PBEsol on HSE06 geometries gives Ga on Zn's site next to a vacancy of Zn in wurtzite ZnO (space group P63mc) (charge +1, spin 1, about Cs symmetry, nucleus: Zn with 4 O at 1.93 to 2.01 Å, 2.01 Å from the atom with the most spin, mean of 2 alike) (remark: the isotropic part lacks core polarization) an isotropic hyperfine coupling constant of ⁶⁷Zn of -7.44 MHz and a ⁶⁷Zn anisotropic hyperfine constant b (A∥ = a + 2b) of 1.10 MHz.

detailed balance with unit sticking on RPBE//rev-vdW-DF2 predicts that Al(CH₃)Cl₂(ads) on Rh(211) (remark: the same calculation in rev-vdW-DF2 missed its lab check on binding energies; some starts fell apart, so it may be short-lived) has a log10 of the desorption rate constant in s⁻¹ at 200 °C of 3.9, a log10 of the desorption rate constant in s⁻¹ at 300 °C of 6.3 and a log10 of the desorption rate constant in s⁻¹ at 400 °C of 7.9.